Ag3Co5 (Pmm2) was studied in PBEsol, where its volume equals 13 A^3/atom.
Within r²SCAN, Y2HfZrZn12 (P-6m2) is found to have a volume of 17 A^3/atom.
Within PET-MAD-S 1.6 (machine-learned potential), Sc2In2P3F3 (C2) is found to have a volume of 20 A^3/atom.
Within SOGGA, HgIn4Sb4Se (R3m) (under uniaxial strain of +0.8% in the [11-20] direction) is found to have a volume of 33 A^3/atom.